a bilayer of PtSSe (S-Pt-Se from the bottom) on GaS in AbbA CbA stacking, sites lettered from the bottom, anions in capitals, strained to a common lattice; r²SCAN+rVV10 (remark: not checked against measurements); energy with respect to the AbbA BaC stacking configuration -3.85 meV per unit cell; d_int (distance between the layers' facing atomic planes) 2.991 Å; Δφ (electrostatic potential in vacuum, above minus below) 521.1 mV; wavenumber of the rigid-layer shear mode 18.3 1/cm; rigid-layer LBM frequency 26.6 1/cm; net electron gain of the top layer from the bottom layer 6.17 ×10¹² cm⁻²